Simulation summary

* CoFeNiO$_4$ (Imma, No. 74), neutral O vacancy (next to 1 Co, 1 Fe and 2 Ni), supercell of 28 atoms: r2SCAN+rVV10 total spin moment m$_s$ of the cell 34 Bohr magnetons, largest atomic spin magnetic moment 3.781 Bohr magnetons
* Ru$_3$V(111) (Pm$\bar{3}$m, No. 221), 8.7 Å thick layer: DFT-HSE06 electronic density of states near the Fermi level (within about 0.2 eV) 0.710 states/eV per atom
* SbSc$_4$Te$_4$ (C2/m, No. 12): DFT-r2SCAN electronic density of states near the Fermi level (within about 0.4 eV) 0.357 states/eV per atom
* Pb2HgO2Cl2 (C2/m): DFT-r2SCAN a-axis length 11.90 Å, cell parameter along the b axis 3.927 Å, c 7.976 Å, calculated density 7.646 g/cc, average nearest-neighbour interatomic distance 2.427 Å, interaxial angle β in the conventional cell 123.2 deg
* YNiAl4Ge2 (R-3m), (11-20) surface, 6.1 Å film: SevenNet-0 (machine-learned potential) surface energy per unit area 0.97 J/m^2
* Ba$_5$Ca$_4$Sr$_4$ (P$\bar{1}$, No. 2), La dopant on a Sr site, on 1 of 8 sublattice sites: vdW-DF2 electronic density of states near the Fermi level (within about 0.4 eV) 1.305 states/eV per atom
* InIr$_2$Mg(110) (Fm$\bar{3}$m, No. 225), 4.5 Å thick layer: DFT-PBEsol surface energy per unit area 1.60 J/m^2
* C$_4$MoTi$_2$V (R3m, No. 160): r2SCAN+SOC (remark: doubtful: it includes the strain energy of another functional's geometry) ΔH$_f$ -0.67 eV atom⁻¹